First-principles data

r2SCAN+rVV10 gives rhombohedral antimony (R-3m, rhombohedral) a net magnetic moment of 0.00 μB per atom.
r2SCAN+rVV10 with HSE06 band edges predicts that CsHgF3 (100) [Pm-3m] with a ScN (100) [Fm-3m] overlayer has a valence offset (film less substrate) of 2.08 eV and a conduction offset (film less substrate) of 0.670 eV.
r2SCAN+rVV10 predicts that a La (0001) [P63/mmc]/ZnGeP2 (110) [I-42d] stack has a shortest distance across of 2.87 Å and an interface dipole of -1.14 eV.
r2SCAN+rVV10 predicts that the PtTeS/PtSSe vdW heterojunction has a binding energy of 15.8 meV/Å², a spacing of 3.29 Å and an interface dipole of 0.298 eV.
r2SCAN+rVV10 gives a LiPb (10-11) [R-3m]/Y3TaO7 (010) [C2221] stack (remark: this method failed a lab check: work of separation) a work of separation of 0.895 J/m².
r²SCAN gives scandium pyrogermanate (Sc2Ge2O7) (P21/c, monoclinic) a net magnetic moment of 0.00 μB per atom.
r²SCAN predicts that tetragonal dimolybdenum boride (I4/mcm, tetragonal) has a work of adhesion to MgO(001) by r2SCAN of 0.67 J/m², an energy of the interface with MgO(001) by r2SCAN of 3.62 J/m² and a wetting ratio with MgO(001) by r2SCAN of 0.10.
r2SCAN+rVV10 with HSE06 band edges gives KNdS2 (10-11) [R-3m] with a SiGe (110) [F-43m] overlayer (remark: 4f levels left out) a valence offset (film less substrate) of 2.08 eV and a conduction offset (film less substrate) of 0.0142 eV.
r2SCAN+rVV10 predicts that a Ni2In3 (01-11) [P-3m1]/Ru (10-10) [P63/mmc] stack, fit 2 has a work of separation of 3.32 J/m², a shortest distance across of 2.33 Å and a contact potential of -0.595 eV.
r2SCAN+rVV10 predicts that a Pd (111) [Fm-3m]/BaMg2Sb2 (0001) [P-3m1] stack has a shortest distance across of 2.58 Å and an interface dipole of 1.83 eV.
r2SCAN+rVV10 predicts that I4/mmm Dy2O2Te(101) on P42/mnm TiO2(110) has a work of separation of 0.999 J/m², a shortest distance across of 2.28 Å and an interface dipole of -1.70 eV.
r2SCAN+rVV10 gives a PbTiO3 (100) [Pm-3m]/CaHCl (001) [P4/nmm] stack a work of separation of 0.569 J/m², a shortest distance across of 2.72 Å and an interface dipole of 0.808 eV.